{"formula": "2H-molybdenum disulfide", "sg": "P6_3/mmc", "case": "point defect C_S, 2H polytype, at the measured lattice, charge 0, atom: Mo with 1 C at 2.02 Å and 5 S at 2.41 to 2.44 Å, 2.0 Å from the defect", "xc": "PBEsol ΔSCF on r2SCAN geometries", "remark": "such values missed their lab check, which had only other elements", "core-level Mo 3d binding-energy shift (relative to the perfect crystal) [eV]": -0.16}